DFT results

InAlN2 (space group I-42d) | GGA-PBE | formation enthalpy: -0.62 eV per atom
LiBiO3 (space group R-3c) | GGA-PBE | formation enthalpy: -1.18 eV per atom
MnZnO2 (space group Pmc2_1) | GGA-PBE | formation enthalpy: -1.37 eV per atom
Pb3HgSnS5 (space group I4mm) | r²SCAN (remark: doubtful: it includes the strain energy of another functional's geometry) | formation enthalpy: -0.48 eV per atom